r²SCAN gives Mn2CoAl (F-43m) (-0.5% uniaxial strain along [001]) a V/N of 12.9 Å^3/atom.